- C2O2Cl4 (P21/c): r²SCAN+rVV10 electrons per atom (filled shells, C 2p) 1.7, band centre from the valence band top (filled shells, C 2p) -5.79 eV, electrons per atom (filled shells, O 2p) 4.5, band centre from the valence band top (filled shells, O 2p) -3.82 eV, electrons per atom (filled shells, Cl 3p) 5.0, band centre from the valence band top (filled shells, Cl 3p) -1.74 eV
- ordered Ba0.5Ca0.5ZrO3 (Cmmm, orthorhombic): r2SCAN meta-GGA hole mass (along c) 1.1 m_e, hole mass (along b) 1.4 m_e, hole mass (along a) 5.8 m_e